Simulation summary

gamma-Nb4N3, Se at the N position (site 1 of 2), substitution level 1/15 by LDA (remark: doubtful: it includes the strain energy of another functional's geometry) -> ΔE_sub 5.3 eV
BaLaRu2Ge2 (P4mm), Ni at the Ru position, substitution level 1/8 by HSE -> ΔE_sub 0.5 eV
Hg5Zn3Te8 (P1), Cd substituting for Zn (site 2 of 3), 1 in 6 by GGA-PBEsol -> ΔE_sub 0.0 eV
Ga2Al3P3Sb2 (Cm), Mg substituting for Ga (site 1 of 2), 1 in 6 by r²SCAN -> ΔE_sub 0.0 eV
Fe2CoGaC (P2/m), S at the C position, substitution level 1/6 by HSE (remark: doubtful) -> ΔE_sub 0.1 eV
stannite-type Cu2ZnGeS4, Ir at the Zn position, substitution level 1/4 by GGA-PBEsol -> ΔE_sub 2.5 eV
MoAl5 (C2/c), Sn at the Mo position, substitution level 1/6 by PET-OMat-S (machine-learned potential) -> ΔE_sub 3.7 eV
Sr5Ca2 (C2/m), Hf at the Ca position, substitution level 1/8 by r²SCAN -> ΔE_sub 2.9 eV
ScSCl (Pmmn), Ga at the Sc position, substitution level 1/8 by vdW-DF-cx (remark: doubtful: it includes the strain energy of another functional's geometry) -> ΔE_sub 4.3 eV
wolframite-type InVO4, Ge at the In position, substitution level 1/4 by HSE -> ΔE_sub 0.1 eV
rock-salt SnTe, Bi at the Te position, substitution level 1/16 by WC (remark: doubtful: it includes the strain energy of another functional's geometry) -> ΔE_sub 0.9 eV
Ba2Ta2O7 (Cmcm), Sr at the Ba position (12-fold site), substitution level 1/8 by r2SCAN+D3(BJ) -> ΔE_sub -0.1 eV
CdInAlSe4 (I-4), S at the Se position, substitution level 1/20 by LDA (remark: doubtful: it includes the strain energy of another functional's geometry) -> ΔE_sub -0.4 eV
ordered Ga0.25Al0.75As (I-42m), Zn at the Al position (site 1 of 2), substitution level 1/15 by PET-OMat-S+D3(BJ) (machine-learned potential) -> ΔE_sub 0.8 eV
TaCo4Al3 (I4/mmm), Zn at the Al position (site 2 of 2), substitution level 1/12 by r2SCAN+rVV10 (remark: doubtful) -> ΔE_sub 1.3 eV
ScGe2 (Cmcm), Al at the Ge position (next to 2 Ge and 6 Sc), substitution level 1/36 by r2SCAN+SOC (remark: doubtful: it includes the strain energy of another functional's geometry) -> ΔE_sub 0.5 eV
Cr3Ge (Pm-3n), Ni substituting for Ge, 1 in 8 by GGA-PBEsol -> ΔE_sub 0.8 eV
MgHg4Te5 (Cm), Al substituting for Hg (site 3 of 4), 1 in 12 by LDA (remark: doubtful: it includes the strain energy of another functional's geometry) -> ΔE_sub -0.5 eV
MgHf4Se8 (R-3m), Zr at the Hf position (site 1 of 2), substitution level 1/8 by optPBE-vdW (remark: doubtful: it includes the strain energy of another functional's geometry) -> ΔE_sub -0.3 eV
Sr8RhAu2 (C2/m), Ag at the Au position, substitution level 1/6 by optB88-vdW (remark: doubtful: it includes the strain energy of another functional's geometry) -> ΔE_sub 1.2 eV
MnNi3S4 (P-43m), Cr substituting for Mn, 1 in 4 by r²SCAN -> ΔE_sub -0.3 eV
ScAuGa (P31m), Ni substituting for Au (next to 6 Ga and 3 Sc), 1 in 9 by PET-OMat-S (machine-learned potential) -> ΔE_sub -0.1 eV
ZrTi5NbN7 (Cm), P at the N position (site 1 of 7), substitution level 1/21 by r²SCAN -> ΔE_sub 3.7 eV
ScPd2Cu (P4/mmm), Ag at the Cu position, substitution level 1/8 by HSE -> ΔE_sub 0.2 eV